Simulation summary

| Formula | System | Method | Remark | Result |
|---|---|---|---|---|
| gaseous PF2Br | name: bromodifluorophosphine | binary-encounter-Bethe (BEB) theory on G0W0 levels//ωB97X-D3(BJ) | not checked against measurements | total electron-impact ionization cross section at 100 eV 8.84 Å²; total electron-impact ionization cross section at 200 eV 7.28 Å²; total electron-impact ionization cross section at 500 eV 4.43 Å²; total electron-impact ionization cross section at 1000 eV 2.72 Å² |
| chlorine-terminated silicon (100) in the 2×1 reconstruction (one Cl at each end of every dimer) | one impact of a neutral 75 eV Ar atom, normal incidence, aimed at a point 0.1 Å from the middle of the widest gap between the top atoms, trajectory passing 1.90 Å from a Si atom 1.2 Å below the top and 0.15 Å from a Si atom 2.5 Å below the top, slab at 0 K, depth measured down from the host's highest atom, negative above it | r2SCAN molecular dynamics | one trajectory, not a mean | kinetic energy of the slab (at 0.7 fs) 0.00 eV; kinetic energy of the slab (at 4.1 fs) 0.00 eV; kinetic energy of the slab (at 7.5 fs) 0.00 eV; kinetic energy of the slab (at 10.9 fs) 0.01 eV; kinetic energy of the slab (at 14.4 fs) 0.04 eV; kinetic energy of the slab (at 17.8 fs) 0.09 eV |